When BaMg$_{5}$Ge$_{2}$ in Immm is calculated with DFT (r2SCAN), the interband ε2 (0.5 eV) is 27, the interband ε2 (0.75 eV) is 25, the interband ε2 (1 eV) is 27, the interband ε2 (1.25 eV) is 22, the interband ε2 (1.5 eV) is 23 and the interband ε2 (2 eV) is 25. We ran DFT (r2SCAN) on ZrFe$_{4}$Pt in F-43m and found that its interband ε2 (0.5 eV) is 54, its interband ε2 (0.75 eV) is 53, its interband ε2 (1 eV) is 57, its interband ε2 (1.25 eV) is 42, its interband ε2 (1.5 eV) is 39 and its interband ε2 (2 eV) is 29. We ran DFT (r2SCAN) on HfAsS in Immm and found that its interband ε2 (0.5 eV) is 17, its interband ε2 (0.75 eV) is 9.8, its interband ε2 (1 eV) is 9.0, its interband ε2 (1.25 eV) is 8.0, its interband ε2 (1.5 eV) is 8.1 and its interband ε2 (2 eV) is 17. When Au$_{3}$Sn$_{2}$Ge in Cmc2$_{1}$ is calculated with DFT (r2SCAN), the interband ε2 (0.5 eV) is 94, the interband ε2 (0.75 eV) is 66, the interband ε2 (1 eV) is 44, the interband ε2 (1.25 eV) is 36, the interband ε2 (1.5 eV) is 37 and the interband ε2 (2 eV) is 27. We ran DFT (r2SCAN) on Ti$_{5}$CN$_{4}$ in Immm and found that its interband ε2 (0.5 eV) is 33, its interband ε2 (0.75 eV) is 13, its interband ε2 (1 eV) is 6.9, its interband ε2 (1.25 eV) is 3.8, its interband ε2 (1.5 eV) is 2.5 and its interband ε2 (2 eV) is 2.3. We ran DFT (r2SCAN) on Ba2RhPt3Sn4 in P-4m2 and found that its interband ε2 (0.5 eV) is 49, its interband ε2 (0.75 eV) is 49, its interband ε2 (1 eV) is 42, its interband ε2 (1.25 eV) is 24, its interband ε2 (1.5 eV) is 22 and its interband ε2 (2 eV) is 13. When Ta$_{2}$AuAl$_{3}$ in P6$_{3}$/mmc is calculated with DFT (r2SCAN), the interband ε2 (3 eV) is 16 and the interband ε2 (5 eV) is 11. When Sc$_{6}$C$_{2}$Se$_{3}$S in C2/m is calculated with DFT (r2SCAN), the interband ε2 (3 eV) is 7.7 and the interband ε2 (5 eV) is 10. We ran DFT (r2SCAN) on NbMoPd$_{4}$ in Pmmm and found that its interband ε2 (3 eV) is 31 and its interband ε2 (5 eV) is 8.1. We ran DFT (r2SCAN) on BaCu$_{2}$Ge in Pmmn and found that its interband ε2 (0.5 eV) is 13, its interband ε2 (0.75 eV) is 23, its interband ε2 (1 eV) is 21, its interband ε2 (1.25 eV) is 20, its interband ε2 (1.5 eV) is 17 and its interband ε2 (2 eV) is 17. We ran DFT (r2SCAN) on Ba$_{2}$Pd$_{4}$AlSn in P-3m1 and found that its interband ε2 (3 eV) is 5.7 and its interband ε2 (5 eV) is 4.3. When YAu6Sn in C2/m is calculated with DFT (r2SCAN), the interband ε2 (3 eV) is 9.4 and the interband ε2 (5 eV) is 6.4.